{"formula": "Pr4W8Si8C3", "sg": "P4/mmm, No. 123", "case": "(102) face", "xc": "r2SCAN", "specific surface energy [J/m2]": 1.85}
{"formula": "CH3NH3Na2InSi(BF4)2F6", "sg": "R3m, No. 160", "xc": "r2SCAN+rVV10", "mean atomic volume [Å^3/atom]": 11.6}
{"formula": "MgZr4N6", "sg": "C2/m", "case": "(131) surface", "xc": "PBEsol", "specific surface energy [J/m2]": 1.26}
{"formula": "BaSr2(AsO4)2", "sg": "R-3m, No. 166", "xc": "r2SCAN", "net magnetization [μB/atom]": 0.00}
{"formula": "rubidium manganese nitride (RbMnN2)", "sg": "Cmce, No. 64", "xc": "r2SCAN", "modulus of rigidity [GPa]": 20, "Young's modulus of elasticity [GPa]": 53}
{"formula": "zinc ruthenium telluride (Zn3Ru8Te19)", "sg": "Cmc2_1, No. 36", "xc": "r2SCAN+rVV10", "mean atomic volume [Å^3/atom]": 22.9}
{"formula": "iron iridium boride (Fe5IrB2)", "sg": "Amm2, No. 38", "xc": "r2SCAN", "net magnetization [μB/atom]": 1.77}
{"formula": "NaSbTe2", "sg": "Fd-3m, No. 227", "xc": "r2SCAN+rVV10", "net magnetization [μB/atom]": 0.00}
{"formula": "copper tungsten oxide (Cu2WO4)", "sg": "I4_1/a, No. 88", "xc": "r2SCAN", "volumetric mass density [g/cm³]": 4.29, "energy above the lowest-energy combination of other phases [meV/atom]": 179, "E_coh [eV atom⁻¹]": 5.24}
{"formula": "rhenium iridium boride (ReIrB)", "sg": "P6_3mc, No. 186", "xc": "r2SCAN", "volumetric mass density [g/cm³]": 18.15, "energy above the lowest-energy combination of other phases [meV/atom]": 140, "E_coh [eV atom⁻¹]": 7.17, "DOS at E_F [per eV per atom]": 0.41}
{"formula": "Li2LuCu2Te4", "sg": "C2/m", "xc": "r2SCAN+D4", "net magnetization [μB/atom]": 0.00}
{"formula": "Zr2As3Se", "sg": "P4mm, No. 99", "xc": "r2SCAN", "heat of formation [eV atom⁻¹]": -1.08}